Simulation summary

HSE06 predicts that the (001) facet of Pd₂PtLa₂ (space group Immm, #71) (12.1 Å film) has a vacuum work function of 2.28 eV. PBEsol gives the (11-20) facet of TiTa₃C₄ (space group R-3m, #166) (4.7 Å film) a vacuum work function of 4.13 eV. r2SCAN predicts that the (101) surface of Zr4ZnGa (space group P4/mcc) (4.1 Å film) has a vacuum work function of 3.72 eV. r2SCAN predicts that the (110) surface of BaSnBi2 (space group Cmcm) (9.0 Å film) has a vacuum work function of 2.74 eV. PBEsol predicts that a (001) film of Ca4LaSe5 (about 15 Å thick ({100} on the underlying cubic axes), with Zn for the outermost Ca) (remark: doubtful) has a vacuum work function of 5.32 eV. r2SCAN+rVV10 gives the (110) facet of Co₂VMg (space group P4/mmm, #123) (4.0 Å film) (remark: doubtful) a vacuum work function of 4.08 eV. HSE06 predicts that a (110)-cut slab of MoNb (about 9 Å thick, with W for the outermost Nb) has a vacuum work function of 4.57 eV. mTASK gives the (110) facet of InCuAuHf (space group F-43m, #216) (4.6 Å film) a vacuum work function of 3.62 eV.